Calculated properties

## CaTlInBr4 in Cm
DFT-HSE06 results
calculated energy gap: 3.78 eV

## BN in Fmm2, shear strain of +4.5% between the [100] and [010] directions
vdW-DF3-opt2 results
ΔE vs. the undeformed cell: 0.674 meV/atom
stress in shear: 0.538 GPa

## YScV2O8 in I-4, ε_biax = -1.5% in the (001) plane
DFT-HSE06 results
calculated lowest direct band-gap energy E_dir: 4.185 eV

## CaS in P63/mmc, uniaxial [11-20] strain of +1%
DD-PBE0 results
calculated lowest direct band-gap energy E_dir: 4.302 eV
observed: unstrained CaS (NaCl structure, Fm-3m): smallest direct gap = 5.34 eV (2 K, at X)